formula; system; theory; energy relative to the unstrained cell [meV/atom]; uniaxial stress, positive in tension [N/m]
ordered TiS0.5Se1.5; atomically thin sheet, +1.5% uniaxial strain in its plane, at right angles to a shortest lattice vector; LDA; 1.160; 1.016